Calculated properties

HSE06 run on fluorite PuO2, Cl incorporated on the O sublattice, 1 in 16 finished: net spin magnetic moment per cell = 33 μB
LDA run on K2IrBr6 (potassium iridium bromide) (C2/m, #12) (remark: doubtful: it includes the strain energy of another functional's geometry) finished: E_f = -1.3 eV atom⁻¹
PBEsol run on Ru2PtNiAl4 intermetallic (P4mm, #99) finished: E_f = -0.8 eV atom⁻¹
PBEsol+D3(BJ) run on Cd4 S5 Te3 Zn4 (Cm, #8) finished: orientationally averaged effective hole mass (harmonic average) = 0.356 m₀
r2SCAN run on Sr4Ga3Ge (strontium gallium germanide) (Pmm2, #25), neutral O interstitial, 32-atom cell finished: density of states N(E) averaged over approximately E_F ± 0.4 eV = 0.541 states/eV per atom
r2SCAN run on Ta2WMn (Pmma) finished: elastic Debye temperature θ_D = 351.6 K
r2SCAN run on Zr2MoCu (P4/mmm) finished: E_f = -0.1 eV atom⁻¹
r2SCAN run on RuPt5 intermetallic (Amm2, #38) (remark: doubtful: a missing or small moment may come from starting with too little spin, or none) finished: E_f = 0.1 eV atom⁻¹